Calculated properties

a-InGaO (In:Ga = 1:1), H atom (of a hydroxyl; nearest O at 0.980 and 2.03 Å; its O has In at 2.17 Å (which has 5 O), In at 2.34 Å (6 O), In at 2.59 Å (7 O)) at interstitial H (charge +1; as a hydroxyl; nearest metals In at 2.7 Å, In at 2.7 Å, In at 2.9 Å, Ga at 2.9 Å and In at 3.0 Å); r²SCAN (remark: such values missed their lab check, which had only other elements; a learned potential made the glass); quadrupole coupling C_Q of ²H: 0.252 MHz; field-gradient asymmetry η: 0.05
β-Si3N4 in No. 176, Si_{N} defect, on the N site with 3 Si neighbours at a mean 1.73 Å, net spin 1 μB at charge 0 and 0 μB at charge -1, in a metastable form at charge -1; r²SCAN (remark: one charge is never the lowest (negative U); such values missed their lab check); emission width at 0 K (hole capture at charge -1): 0.58 eV
diamond cubic Si, Zr_{i} defect, charge 0, spin 1, about C3v symmetry, nucleus: Si with 4 Si at 2.31 to 2.47 Å and 1 Zr at 2.53 Å, 2.53 Å from the atom with the most spin, mean of 3 alike; HSE06 (remark: the ground state is unsure; not fully relaxed; the isotropic part lacks core polarization); principal ²⁹Si hyperfine value (smallest in size): -4.35 MHz; principal ²⁹Si hyperfine value (middle in size): -5.49 MHz; principal ²⁹Si hyperfine value (largest in size): -8.21 MHz
hydrogen interstitial (H_i) in a-In-Ga-Zn-O with In:Ga:Zn = 1:1:4; HSE06 (relaxed in HSE06) (remark: a learned potential made the glass; probably too shallow; leaves out levels buried in the valence band); standard deviation over sites of the filled Kohn-Sham level of H (charge -1): 0.20 eV